Computed values

According to r2SCAN+rVV10, Ge$_{2}$Sb$_{2}$Te$_{5}$(0001) covered by CuS(0001) has a minimum atom–atom distance between film and substrate of 2.81 Å and an interface dipole of 0.73 eV. At the r2SCAN with HSE06 band edges level, Y replacing Ba in BaLa$_{2}$Sc$_{2}$O$_{7}$ (P4$_{2}$/mnm) (at the allowed chemical potentials that minimize its formation energy) (remark: further charges may be stable) shows a defect formation enthalpy with the Fermi energy at midgap of 0.18 eV. According to r2SCAN meta-GGA, BaSrIn (C2/m) has a principal EFG component V$_{zz}$ at the Ba site of 8.31 ×10²¹ V/m², a Ba quadrupolar asymmetry parameter η$_{Q}$ of 0.08, an absolute value of eQV_zz/h at the barium nucleus of 47.4 MHz, a highest NQR transition frequency for Ba of 23.7 MHz, a principal EFG component V$_{zz}$ at the Sr site of 4.18 ×10²¹ V/m² and a Sr quadrupolar asymmetry parameter η$_{Q}$ of 0.02. According to r2SCAN+U, HgMnTeO$_{6}$ (P312) has an absolute value of eQV_zz/h at the manganese nucleus of 8.17 MHz and a highest NQR transition frequency for Mn of 2.45 MHz. According to r2SCAN meta-GGA, the 193Ir nuclear gamma resonance (NGR) spectrum of IrPt$_{2}$Zn$_{6}$ (C2/m) has a nuclear quadrupole splitting of Ir of 2.43 mm/s, a principal EFG component V$_{zz}$ at the Ir site of 15.6 ×10²¹ V/m² and an Ir quadrupolar asymmetry parameter η$_{Q}$ of 0.26. According to r2SCAN meta-GGA, Ca$_{3}$Pt$_{4}$Al$_{4}$ (I$\bar{4}$3m) has a principal EFG component V$_{zz}$ at the Pt site of -14.6 ×10²¹ V/m² and a Pt quadrupolar asymmetry parameter η$_{Q}$ of 0.00. According to r2SCAN+rVV10, stannite Cu2HgSiTe4 (I-42m) has a principal EFG component V$_{zz}$ at the Hg site of 6.91 ×10²¹ V/m² and a Hg quadrupolar asymmetry parameter η$_{Q}$ of 0.00. According to DD-RSH-CAM, the O vacancy in M-type HoTaO$_{4}$ (Wyckoff site 8f, x = 0.24, y = 0.47, z = 0.21) (remark: 4f levels left out) has an E$_{c}$ − ε(-/2-) of 0.63 eV. Measurements on MnAl (tetragonal, P4/mmm) find a magnetic anisotropy constant of 1.7 MJ/m³. At the r2SCAN + SOC level, tau-MnAl (P4/mmm) shows a MAE/V of -0.18 MJ/m³ and a MCA energy of -0.032 meV per magnetic atom. According to r2SCAN meta-GGA, Ca$_{2}$NiPtZn (Imm2) has a principal EFG component V$_{zz}$ at the Pt site of -32.9 ×10²¹ V/m² and a Pt quadrupolar asymmetry parameter η$_{Q}$ of 0.68. According to G0W0 from HSE06, argyrodite-type Ag$_{7}$AsS$_{6}$ (r2SCAN-optimized structure) has a computed energy gap of 1.9 eV. According to r2SCAN meta-GGA, Ba$_{2}$Pt$_{4}$AuGe$_{3}$ (P$\bar{4}$m2) has a principal EFG component V$_{zz}$ at the Au site of 8.02 ×10²¹ V/m² and an Au quadrupolar asymmetry parameter η$_{Q}$ of 0.00.